scalar-relativistic ωB97M-V gives an isolated pair of neutral Os and Ir atoms (lowest electronic state found, head-on collision, by centre-of-mass energy) (remark: not checked against measurements) a r_min at 300 eV of 1.000 Å, a r_min at 1000 eV of 0.772 Å and a r_min at 3000 eV of 0.585 Å.